According to PBEsol+DMFT, a substitutional manganese impurity at the cobalt site (5-fold site) in Co₃RhLa₂As₄ (C222) (1 out of 9) has a largest lasting moment of a d shell in the paramagnet of 2.002 μB and a largest instantaneous moment of a d shell of 2.611 μB.